First-principles data

## dissociation of adsorbed Pt(CO) into adsorbed Pt and adsorbed CO on Si-terminated PtSi(011) (axes b < a < c) precovered with 15.8 Si atoms/nm², slab area 1.58 × 10⁻¹⁴ cm² per cell
rev-vdW-DF2 results
remark: the search may have missed a lower arrangement of the layer
Pt-C distance in the transition state (breaking bond): 2.70 Å
magnitude of the transition state's imaginary frequency (rigid slab): 68 cm-1
net Bader charge on the adsorbate in the transition state: -1.19 e
zero-point correction to the forward barrier: -0.06 eV

## reaction Pt(CH2)(CH3)(cod)* → Pt(CH3)(cod)* + CH2* on Pt(111), cod: 1,5-cyclooctadiene
rev-vdW-DF2 results
Pt-C distance in the transition state (breaking bond): 2.51 Å
magnitude of the transition state's imaginary frequency (rigid slab): 247 cm-1
net Bader charge on the adsorbate in the transition state: 0.36 e
zero-point correction to the forward barrier: -0.01 eV